DFT results

Formula, Space group, Case, Method, Computed band-gap energy [eV]
Fe2Co3Ni2, -, "slab cut parallel to the (100) plane, thickness: approx. 8 Å, indexing: ordered cell, substitution: Ru for outermost Fe", HSE06, 0.00
CaCoGa4(001) surface, #51, t_film = 13.5 Å, PBEsol, 0.00
Mg4PtCu, I422, -, HSE06, 0.00
LaIrIn2, Cmcm, "(001) surface, 16.3 Å film", r2SCAN+SOC, 0.00
InGa3P3As, #6, -, GW (G0W0@HSE06), 2.02
RuCo2Ag(11-20) surface, #156, t_film = 3.9 Å, LDA, 0.00
ScIn3Al3N7, #8, -, PBEsol, 1.21
Mg2Zn3S5(100) surface, #119, t_film = 5.8 Å, HSE06, 3.42